Calculated properties

triclinic Ag$_{2}$Co$_{3}$Rh (P1) was studied in HSE12s, where its total magnetic moment per atom equals 1.26 Bohr magnetons per atom.